Calculated properties

monoclinic K2Li2Cd2Se3S (space group C2, No. 5) was studied in r²SCAN, where its low-frequency dielectric constant equals 12. monoclinic intermetallic Pd4AuIn (space group C2/m, No. 12) (at a pressure of 12 GPa) was studied in r²SCAN, where its cell volume per atom equals 15 Å^3/atom.